Simulation summary

Compound & Symmetry & System & Theory & Remark & Solution energy referenced to the solute chemical potential at saturation [eV] & Change in volume on solute incorporation [Å³ per solute atom] \\
\hline
yttrium copper germanide Y3Cu4Ge4 & Immm, orthorhombic & isolated P impurity & r²SCAN & it replaces Ge & 0.56 & -4.7 \\